At the DFT-r2SCAN level, a Ga atom (bonded to 4 O at 1.79 to 1.89 Å) (the higher in coupling of 2 such) in a-InGaZnO4 (cooling rate 270 K/ps) (melt-quench model no. 2, without defects) (remark: such values missed their lab check; a learned potential made the glass; the sign means little, as η is near 1) shows a ⁷¹Ga quadrupole coupling constant (C_Q) of 23.5 MHz and a quadrupolar asymmetry of 0.92.
At the r2SCAN with semicore states level, a Ga atom (bonded to 4 O at 1.81 to 1.88 Å) in amorphous gallium-zinc oxide (5:1 Ga:Zn) (melt-quench model no. 2, without defects) (remark: such values missed their lab check; a learned potential made the glass) shows a ⁷¹Ga quadrupole coupling constant (C_Q) of -18.5 MHz.
At the HSE06 on r2SCAN geometries level, a Ga atom (bonded to 4 O; 3.33 Å from the defect) at an O vacancy holding one H (charge -1; as H on metal; the missing O was bonded to 1 In and 2 Ga; nearest metals Ga at 1.7 Å, In at 1.8 Å, Ga at 2.3 Å, Ga at 3.2 Å and Ga at 3.3 Å) in In-Ga-Zn oxide (amorphous, 1:4:1 metal atomic ratio) (remark: such values missed their lab check; a learned potential made the glass; metals trap two of the electrons, and in HSE06 such forms are almost never as stable as charge +1) shows a ⁷¹Ga quadrupole coupling constant (C_Q) of 18.7 MHz.
At the DFT-r2SCAN level, a Ga atom (bonded to 4 O; 3.86 Å from the defect) at interstitial H (charge -1; as H on metal; nearest metals Zn at 1.8 Å, In at 1.9 Å, Zn at 2.8 Å, Ga at 3.0 Å and Zn at 3.2 Å) in amorphous In-Ga-Zn oxide (In:Ga:Zn = 1:2:1) (remark: such values missed their lab check; a learned potential made the glass; usually not the lowest form at this charge; includes a lasting rearrangement of the glass; the sign means little, as η is near 1) shows a ⁷¹Ga quadrupole coupling constant (C_Q) of 11.3 MHz and a quadrupolar asymmetry of 0.96.
At the LAK on r2SCAN geometries level, a Ga atom (bonded to 4 O; 3.58 Å from the defect) at an O vacancy holding two H (charge 0; as two H on metals; the missing O was bonded to 2 Ga and 1 Zn; nearest metals Ga at 1.7 Å, Zn at 2.0 Å, Ga at 2.0 Å, Ga at 3.1 Å and In at 3.4 Å) in amorphous In-Ga-Zn oxide (In:Ga:Zn = 1:3:2) (remark: such values missed their lab check; a learned potential made the glass) shows a ⁷¹Ga quadrupole coupling constant (C_Q) of 15.5 MHz.
At the DFT-r2SCAN level, a Ga atom (bonded to 4 O; 3.42 Å from the defect) at an O vacancy holding one H (charge +1; as H on metal; the missing O was bonded to 1 In and 2 Ga; nearest metals Ga at 1.8 Å, In at 2.2 Å, Ga at 2.9 Å, Ga at 3.4 Å and Ga at 3.6 Å) in amorphous In-Ga-Zn oxide (In:Ga:Zn = 2:3:1) (remark: such values missed their lab check; a learned potential made the glass; includes a lasting rearrangement of the glass) shows a ⁷¹Ga quadrupole coupling constant (C_Q) of 12.0 MHz and a quadrupolar asymmetry of 0.74.
At the DFT-r2SCAN level, a Ga atom (bonded to 6 O; 3.47 Å from the defect) at an O vacancy holding one H (charge -1; as H on metal; the missing O was bonded to 3 Ga; nearest metals Ga at 1.3 Å, Ga at 1.6 Å, Ga at 2.6 Å, Ga at 3.5 Å and Ga at 3.5 Å) in amorphous Ga2O3 (a-Ga2O3) (remark: such values missed their lab check; a learned potential made the glass; metals trap two of the electrons, and in HSE06 such forms are almost never as stable as charge +1) shows a ⁷¹Ga quadrupole coupling constant (C_Q) of -7.5 MHz and a quadrupolar asymmetry of 0.59.